r2SCAN predicts that BaMgZn2Al (space group I4mm, No. 107) has a real dielectric function ε_1(633 nm) of -14 and an absorptive part ε_2 of the complex permittivity for 633 nm light of 18.

r2SCAN+U gives Rb2MnF5 (space group P4/mmm, No. 123) a hydrostatic pressure coefficient of the energy gap of 12.6 meV/GPa, a computed change in band gap per unit volumetric strain of -0.28 eV, a computed dE_g^dir/d ln V of -0.31 eV, a log-log slope of magnetic moment versus volume of 0.02 and a bulk modulus of elasticity of 22.2 GPa.

r2SCAN gives ScNb2Co9 (space group R-3m, No. 166) a Sc local moment of -0.34 μ_B and a Nb local moment of 0.05 μ_B.

r2SCAN+rVV10 predicts that Zr2CBi2 (space group R-3m) has a C11 of 184 GPa, a C12 of 65.4 GPa, a C13 of 15.0 GPa, a C33 of 62.2 GPa, a C44 of 5.5 GPa and a C14 of -4.1 GPa.

r2SCAN predicts that Pd2Ag4Au3 (space group C2/m, No. 12) has an average Bader volume of Pd of 16.1 Å³, an average Bader volume of Ag of 15.7 Å³ and an average Bader volume of Au of 18.6 Å³.

r2SCAN predicts that Sc4NiAl (space group F-43m) has a principal component of the electric field gradient at the nickel site of 7.10 ×10²¹ V/m², an EFG asymmetry (Ni) of 0.00, a magnitude of the Ni quadrupole coupling constant of 27.8 MHz, a highest ν_NQR(Ni) of 13.9 MHz, a principal component of the electric field gradient at the aluminum site of 1.18 ×10²¹ V/m² and an EFG asymmetry (Al) of 0.00.

r2SCAN predicts that BaNi5Si2 (space group Immm, No. 71) has a real dielectric function ε_1(633 nm) of -5.7 and an absorptive part ε_2 of the complex permittivity for 633 nm light of 18.

r2SCAN predicts that Mg2ZrPd (space group F-43m, No. 216) has a reflectance at 450 nm of 47 %, a reflectance at 550 nm of 58 %, a reflectance at 633 nm of 57 % and a reflectance at 650 nm of 55 %.

r2SCAN predicts that BaSr2WO6 (space group P21/c) has a K/μ of 2.24, a v_l of 5.06 km/s, a transverse speed of sound of 2.68 km/s, a mean sound velocity v_m of 2.99 km/s, a Debye temperature T_D of 356 K and an amorphous limit of the lattice thermal conductivity of 0.92 W m⁻¹ K⁻¹.

r2SCAN gives LaCu3P2 (space group C2/m, No. 12) a DOS at E_F of 0.13 per eV per atom.

r2SCAN gives SrLaGa (space group Pnma, No. 62) a mean atomic volume of 33.0 Å^3/atom.

r2SCAN+U gives Cs2U3TaO12 (space group C2/m, No. 12) a number of electrons in occupied 5d states per Ta atom of 2.2, a centre of gravity of the occupied Ta 5d states with respect to the top of the valence band of -4.46 eV, a number of electrons in occupied 2p states per O atom of 4.6 and a centre of gravity of the occupied O 2p states with respect to the top of the valence band of -2.98 eV.

r2SCAN gives TiV2Pt9 (space group P4/mmm) a shear modulus G of 115 GPa, an elastic modulus (E) of 301 GPa, a transverse contraction ratio of 0.30, a density ρ of 17.7 g/cm3, a bulk modulus of elasticity of 252 GPa and a universal anisotropy index A^U of 0.31.

r2SCAN+rVV10 gives Cs2Sn2ICl5 (space group Amm2) a Bader partial charge averaged over Cs sites of 0.88 e, a Bader partial charge averaged over Sn sites of 1.27 e, a Bader partial charge averaged over I sites of -0.62 e and a Bader partial charge averaged over Cl sites of -0.74 e.

r2SCAN gives AcTi4S8 (space group R-3m, No. 166) a DOS(E_F) (with SOC) of 0.53 per eV per atom.

r2SCAN+rVV10 predicts that Zr2TeSe2 (space group Immm, No. 71) has a CIELAB lightness of 71, a color coordinate a* of -5, a CIELAB yellow-blue coordinate b* of 7 and a CIELAB chroma of 8.

r2SCAN+U+rVV10 shifted to the HSE06 gap predicts that KCaCoCl5 (space group C2/c, No. 15) has a direct optical absorption onset E_onset at 1 μm⁻¹ of 4.86 eV, a computed E_onset − E_g of 0.03 eV, a direct optical absorption onset E_onset at 10 μm⁻¹ of 5.68 eV, a direct contribution to the absorption coefficient at 589 nm of 0.00 per μm and an ideal solar conversion efficiency of a 0.5 micron thick PV cell without phonon-assisted absorption of 0.0 %.

r2SCAN gives AgCuHgGeS4 (space group I-4) a Bader partial charge averaged over Ag sites of 0.43 e, a Bader partial charge averaged over Cu sites of 0.56 e, a Bader partial charge averaged over Hg sites of 0.61 e, a Bader partial charge averaged over Ge sites of 1.38 e and a Bader partial charge averaged over S sites of -0.74 e.

r2SCAN gives Ca2NiFeN2 (space group Pmmm, No. 47) an average Bader volume of Ca of 12.7 Å³, an average Bader volume of Ni of 18.2 Å³, an average Bader volume of Fe of 18.5 Å³ and an average Bader volume of N of 14.3 Å³.

r2SCAN predicts that Fr2LiMnH6 (space group P-3m1, No. 164) has a mean atomic volume of 17.1 Å^3/atom.

r2SCAN predicts that Ca6Pt5Ag (space group Cmmm, No. 65) has a DOS(E_F) (with SOC) of 0.18 per eV per atom.

r2SCAN predicts that Ag2(NO3)Cl (space group Pnma) has an electron effective mass m_n* (density of states) of 3.3 m₀, a conduction band effective density of states N_c at room temperature of 1.5e+20 cm⁻³, an energy separation between the two lowest conduction bands of 0.00 eV, a hole effective mass m_p* of 3.0 m₀, a valence band DOS mass of 6.3 m₀ and a valence-band effective DOS at room temperature of 4e+20 cm⁻³.

r2SCAN+U predicts that Ba2NpMoO6 (space group C2/m) has a mean atomic volume of 15.2 Å^3/atom.

r2SCAN + spin-orbit coupling predicts that C22H24CuN4O4 (space group P-1, No. 2) has a Cu orbital magnetic moment (spin quantization axis along [−0.13 −0.17 1]) of 0.021 μ_B and a Cu orbital magnetic moment (spin quantization axis along [1 −0.56 0.03]) of 0.022 μ_B.

r2SCAN gives YNi2In5 (space group Immm, No. 71) a number of electrons in occupied 4d states per Y atom of 1.9, an E_F-referenced center of mass of the occupied Y 4d partial DOS of -2.13 eV, a number of electrons in occupied 3d states per Ni atom of 9.0, an E_F-referenced center of mass of the occupied Ni 3d partial DOS of -1.84 eV, a number of electrons in occupied 5s states per In atom of 1.1 and an E_F-referenced center of mass of the occupied In 5s partial DOS of -6.10 eV.

r2SCAN gives Nb8Fe2PdSb4 (space group I-42m, No. 121) an average Bader volume of Nb of 16.1 Å³, an average Bader volume of Fe of 13.8 Å³, an average Bader volume of Pd of 20.4 Å³ and an average Bader volume of Sb of 24.7 Å³.

r2SCAN predicts that ScZr3F15 (space group R-3c, No. 167) has a computed E_g of 6.30 eV.

r2SCAN predicts that RhIr2Al4 (space group R-3m, No. 166) (remark: metallic, and in good metals electrons carry most of the heat) has an electronic part of the thermal conductivity at room temperature derived from the electrical resistivity via the W–F law of 56 W m⁻¹ K⁻¹, a K/μ of 2.30, a v_l of 5.63 km/s, a transverse speed of sound of 2.95 km/s, a mean sound velocity v_m of 3.30 km/s, a Debye temperature T_D of 401 K and an amorphous limit of the lattice thermal conductivity of 1.1 W m⁻¹ K⁻¹.

r2SCAN + spin-orbit coupling gives Li2CaSnS4 (space group I-42m, No. 121) a valence-band spin splitting Δ_v of 0.00 meV and a CB spin splitting of 0.00 meV.

r2SCAN+rVV10 predicts that Hf3SbS8 (space group R-3m, No. 166) has an ε_2^inter(3 eV) of 6.3 and an ε_2^inter(5 eV) of 6.2.

r2SCAN+rVV10 predicts that Ga2GeBr8 (space group C2/m, No. 12) has a principal component of the electric field gradient at the gallium site of -3.87 ×10²¹ V/m², an EFG asymmetry (Ga) of 0.41, a magnitude of the Ga quadrupole coupling constant of 16.0 MHz, a highest ν_NQR(Ga) of 8.21 MHz, a principal component of the electric field gradient at the germanium site of 1.60 ×10²¹ V/m² and an EFG asymmetry (Ge) of 0.95.

r2SCAN predicts that Zr4Os2C (space group Fd-3m, No. 227) has a N_4d(E_F) of Zr in states/(eV·Zr atom) of 0.48, a N_5d(E_F) of Os in states/(eV·Os atom) of 0.57 and a N_2p(E_F) of C in states/(eV·C atom) of 0.076.